Crystal  Symmetry  Functional  Remark  Result
wurtz-stannite AgCd2GaSe4  Pmn21  r²SCAN with spin–orbit coupling  The undoped crystal's own electrons and holes change the coefficient by 10 μV/K or more up to 10¹⁸ per cm³ at 900 K, and the second set's often at heavier doping and lower temperature too. Those values hang on the gap, and on giving electrons and holes the same relaxation time. r2SCAN usually makes a gap too narrow. HSE06 gives these bands a gap of 1.46 eV  Sa (undoped, 600 K) -708 uV/K; Sa (undoped, 900 K) -482 uV/K; intrinsic Seebeck coefficient along the b axis at 600 K -568 uV/K; intrinsic Seebeck coefficient along the b axis at 900 K -415 uV/K; undoped thermopower at 600 K with ∇T along c -712 uV/K; undoped thermopower at 900 K with ∇T along c -477 uV/K
hexagonal WMo3S8  P-6m2  r²SCAN with spin–orbit coupling  The undoped crystal's own electrons and holes change the coefficient by 10 μV/K or more up to 10¹⁸ per cm³ at 900 K, and the second set's often at heavier doping and lower temperature too. Those values hang on the gap, and on giving electrons and holes the same relaxation time. r2SCAN usually makes a gap too narrow  Sa (undoped, 600 K) -127 uV/K; Sa (undoped, 900 K) -68 uV/K